SeBr2 (Fd-3m, no. 227); r²SCAN+rVV10; plasma frequency: 0.61 eV; root-mean-square Fermi velocity: 2.75 ×10⁵ m/s; ρλ: 544 ×10⁻¹⁶ Ω m²
ordered Y3GeTe1.5S0.5 (C2/m, no. 12); r²SCAN+rVV10; plasma frequency: 3.48 eV; root-mean-square Fermi velocity: 6.29 ×10⁵ m/s; ρλ: 26.4 ×10⁻¹⁶ Ω m²; minimum plasma frequency: 2.72 eV; largest intraband plasma frequency: 3.88 eV; ρλ product along the best axis: 20.9 ×10⁻¹⁶ Ω m²
Zr2AlC (R-3m); DFT (r2SCAN); plasma frequency: 4.03 eV; root-mean-square Fermi velocity: 6.14 ×10⁵ m/s; ρλ: 18.8 ×10⁻¹⁶ Ω m²; minimum plasma frequency: 2.36 eV; largest intraband plasma frequency: 4.64 eV; ρλ product along the best axis: 14.1 ×10⁻¹⁶ Ω m²
La5P4Te (Immm, no. 71); r²SCAN+rVV10; plasma frequency: 2.78 eV; root-mean-square Fermi velocity: 6.11 ×10⁵ m/s; ρλ: 40.4 ×10⁻¹⁶ Ω m²; minimum plasma frequency: 2.32 eV; largest intraband plasma frequency: 3.11 eV; ρλ product along the best axis: 32.7 ×10⁻¹⁶ Ω m²
Fe3Co4Ge2 (P-3m1, no. 164); DFT (r2SCAN); plasma frequency: 5.52 eV; root-mean-square Fermi velocity: 4.64 ×10⁵ m/s; ρλ: 11.9 ×10⁻¹⁶ Ω m²; minimum plasma frequency: 5.02 eV; largest intraband plasma frequency: 5.76 eV; ρλ product along the best axis: 10.8 ×10⁻¹⁶ Ω m²
LiSr2Pt2Al (Ibam); DFT (r2SCAN); plasma frequency: 2.68 eV; root-mean-square Fermi velocity: 4.51 ×10⁵ m/s; ρλ: 33.7 ×10⁻¹⁶ Ω m²; minimum plasma frequency: 1.81 eV; largest intraband plasma frequency: 3.27 eV; ρλ product along the best axis: 24.1 ×10⁻¹⁶ Ω m²
Fe2NbAl (P4/mmm, no. 123); DFT (r2SCAN); plasma frequency: 2.84 eV; root-mean-square Fermi velocity: 3.35 ×10⁵ m/s; ρλ: 23.1 ×10⁻¹⁶ Ω m²; minimum plasma frequency: 2.70 eV; largest intraband plasma frequency: 3.10 eV; ρλ product along the best axis: 20.5 ×10⁻¹⁶ Ω m²
Ni20Zn3P6 (Fm-3m, no. 225); DFT (r2SCAN); plasma frequency: 1.42 eV; root-mean-square Fermi velocity: 1.84 ×10⁵ m/s; ρλ: 48.8 ×10⁻¹⁶ Ω m²
SbTe2 (Cmce, no. 64); r²SCAN+rVV10; plasma frequency: 5.07 eV; root-mean-square Fermi velocity: 7.96 ×10⁵ m/s; ρλ: 16.1 ×10⁻¹⁶ Ω m²; minimum plasma frequency: 2.81 eV; largest intraband plasma frequency: 6.02 eV; ρλ product along the best axis: 12.3 ×10⁻¹⁶ Ω m²
Ta3FeN (Cmcm, no. 63); DFT (r2SCAN); plasma frequency: 2.41 eV; root-mean-square Fermi velocity: 2.31 ×10⁵ m/s; ρλ: 22.7 ×10⁻¹⁶ Ω m²; minimum plasma frequency: 2.16 eV; largest intraband plasma frequency: 2.70 eV; ρλ product along the best axis: 18.6 ×10⁻¹⁶ Ω m²
UNH (R-3m); DFT (r2SCAN); plasma frequency: 1.25 eV; root-mean-square Fermi velocity: 1.38 ×10⁵ m/s; ρλ: 44.9 ×10⁻¹⁶ Ω m²; minimum plasma frequency: 1.17 eV; largest intraband plasma frequency: 1.41 eV; ρλ product along the best axis: 35.0 ×10⁻¹⁶ Ω m²
CaMgAg2 (P4/mmm, no. 123); DFT (r2SCAN); plasma frequency: 6.44 eV; root-mean-square Fermi velocity: 9.10 ×10⁵ m/s; ρλ: 11.8 ×10⁻¹⁶ Ω m²; minimum plasma frequency: 6.42 eV; largest intraband plasma frequency: 6.48 eV; ρλ product along the best axis: 11.0 ×10⁻¹⁶ Ω m²
Ni12Sn3Si (P4/mmm); DFT (r2SCAN); plasma frequency: 1.78 eV; root-mean-square Fermi velocity: 1.97 ×10⁵ m/s; ρλ: 37.0 ×10⁻¹⁶ Ω m²; minimum plasma frequency: 1.44 eV; largest intraband plasma frequency: 1.93 eV; ρλ product along the best axis: 30.2 ×10⁻¹⁶ Ω m²
YMg5Ag2 (Immm); DFT (r2SCAN); plasma frequency: 5.14 eV; root-mean-square Fermi velocity: 6.90 ×10⁵ m/s; ρλ: 13.5 ×10⁻¹⁶ Ω m²; minimum plasma frequency: 5.01 eV; largest intraband plasma frequency: 5.37 eV; ρλ product along the best axis: 12.4 ×10⁻¹⁶ Ω m²
PtAg15 (P-6m2); DFT (r2SCAN); plasma frequency: 6.94 eV; root-mean-square Fermi velocity: 11.0 ×10⁵ m/s; ρλ: 11.9 ×10⁻¹⁶ Ω m²; minimum plasma frequency: 6.46 eV; largest intraband plasma frequency: 7.81 eV; ρλ product along the best axis: 10.1 ×10⁻¹⁶ Ω m²
Mg3In3Ga2 (C2/m, no. 12); DFT (r2SCAN); plasma frequency: 7.33 eV; root-mean-square Fermi velocity: 11.2 ×10⁵ m/s; ρλ: 10.8 ×10⁻¹⁶ Ω m²; minimum plasma frequency: 6.73 eV; largest intraband plasma frequency: 7.79 eV; ρλ product along the best axis: 9.56 ×10⁻¹⁶ Ω m²
CaIn6Sn5 (Immm, no. 71); DFT (r2SCAN); plasma frequency: 5.80 eV; root-mean-square Fermi velocity: 8.57 ×10⁵ m/s; ρλ: 13.5 ×10⁻¹⁶ Ω m²; minimum plasma frequency: 5.34 eV; largest intraband plasma frequency: 6.14 eV; ρλ product along the best axis: 12.3 ×10⁻¹⁶ Ω m²
Ca3Pd8Ag (R3m); DFT (r2SCAN); plasma frequency: 3.56 eV; root-mean-square Fermi velocity: 3.99 ×10⁵ m/s; ρλ: 16.5 ×10⁻¹⁶ Ω m²; minimum plasma frequency: 3.21 eV; largest intraband plasma frequency: 3.72 eV; ρλ product along the best axis: 15.5 ×10⁻¹⁶ Ω m²
Au4SnSb (F-43m, no. 216); DFT (r2SCAN); plasma frequency: 4.98 eV; root-mean-square Fermi velocity: 8.23 ×10⁵ m/s; ρλ: 16.7 ×10⁻¹⁶ Ω m²
Fe6Ni5Pd (Cmmm, no. 65); DFT (r2SCAN); plasma frequency: 6.39 eV; root-mean-square Fermi velocity: 5.55 ×10⁵ m/s; ρλ: 8.38 ×10⁻¹⁶ Ω m²; minimum plasma frequency: 6.14 eV; largest intraband plasma frequency: 6.64 eV; ρλ product along the best axis: 7.63 ×10⁻¹⁶ Ω m²
orthorhombic PdSe2; r²SCAN+rVV10; plasma frequency: 0.42 eV; root-mean-square Fermi velocity: 2.03 ×10⁵ m/s; ρλ: 602 ×10⁻¹⁶ Ω m²; minimum plasma frequency: 0.36 eV; largest intraband plasma frequency: 0.47 eV; ρλ product along the best axis: 465 ×10⁻¹⁶ Ω m²
LaCoRhAs2 (P4/nmm); DFT (r2SCAN); plasma frequency: 3.05 eV; root-mean-square Fermi velocity: 3.68 ×10⁵ m/s; ρλ: 20.9 ×10⁻¹⁶ Ω m²; minimum plasma frequency: 2.23 eV; largest intraband plasma frequency: 3.39 eV; ρλ product along the best axis: 17.1 ×10⁻¹⁶ Ω m²
NbV2Pt (P42/mmc, no. 131); DFT (r2SCAN); plasma frequency: 2.55 eV; root-mean-square Fermi velocity: 2.12 ×10⁵ m/s; ρλ: 17.5 ×10⁻¹⁶ Ω m²; minimum plasma frequency: 2.41 eV; largest intraband plasma frequency: 2.80 eV; ρλ product along the best axis: 15.5 ×10⁻¹⁶ Ω m²
Y2Pd6Si (R-3m, no. 166); DFT (r2SCAN); plasma frequency: 4.48 eV; root-mean-square Fermi velocity: 6.52 ×10⁵ m/s; ρλ: 17.3 ×10⁻¹⁶ Ω m²; minimum plasma frequency: 3.54 eV; largest intraband plasma frequency: 5.92 eV; ρλ product along the best axis: 10.7 ×10⁻¹⁶ Ω m²
MnNi6Rh (P4/mmm); DFT (r2SCAN); plasma frequency: 5.80 eV; root-mean-square Fermi velocity: 3.92 ×10⁵ m/s; ρλ: 8.06 ×10⁻¹⁶ Ω m²; minimum plasma frequency: 5.78 eV; largest intraband plasma frequency: 5.81 eV; ρλ product along the best axis: 7.52 ×10⁻¹⁶ Ω m²
Ba3MgPt2O9 (P63/mmc, no. 194); DFT (r2SCAN); plasma frequency: 1.07 eV; root-mean-square Fermi velocity: 1.31 ×10⁵ m/s; ρλ: 61.6 ×10⁻¹⁶ Ω m²; minimum plasma frequency: 0.82 eV; largest intraband plasma frequency: 1.46 eV; ρλ product along the best axis: 37.0 ×10⁻¹⁶ Ω m²
MnV3S8 (P63mc); DFT (r2SCAN); plasma frequency: 0.25 eV; root-mean-square Fermi velocity: 0.85 ×10⁵ m/s; ρλ: 736 ×10⁻¹⁶ Ω m²; minimum plasma frequency: 0.18 eV; largest intraband plasma frequency: 0.34 eV; ρλ product along the best axis: 433 ×10⁻¹⁶ Ω m²
HfMoSn (I4mm, no. 107); DFT (r2SCAN); plasma frequency: 0.72 eV; root-mean-square Fermi velocity: 2.00 ×10⁵ m/s; ρλ: 220 ×10⁻¹⁶ Ω m²; minimum plasma frequency: 0.67 eV; largest intraband plasma frequency: 0.80 eV; ρλ product along the best axis: 182 ×10⁻¹⁶ Ω m²
FeOs2Be3 (P63/mmc, no. 194); DFT (r2SCAN); plasma frequency: 3.33 eV; root-mean-square Fermi velocity: 2.54 ×10⁵ m/s; ρλ: 12.3 ×10⁻¹⁶ Ω m²
LaMgAuAl2 (Imm2, no. 44); DFT (r2SCAN); plasma frequency: 4.41 eV; root-mean-square Fermi velocity: 5.80 ×10⁵ m/s; ρλ: 15.4 ×10⁻¹⁶ Ω m²; minimum plasma frequency: 4.25 eV; largest intraband plasma frequency: 4.51 eV; ρλ product along the best axis: 13.5 ×10⁻¹⁶ Ω m²
TiNiRhIn (I-4m2, no. 119); DFT (r2SCAN); plasma frequency: 1.91 eV; root-mean-square Fermi velocity: 2.57 ×10⁵ m/s; ρλ: 38.0 ×10⁻¹⁶ Ω m²; minimum plasma frequency: 1.56 eV; largest intraband plasma frequency: 2.46 eV; ρλ product along the best axis: 24.7 ×10⁻¹⁶ Ω m²
ScZrNiZn (F-43m, no. 216); DFT (r2SCAN); plasma frequency: 3.47 eV; root-mean-square Fermi velocity: 3.06 ×10⁵ m/s; ρλ: 13.3 ×10⁻¹⁶ Ω m²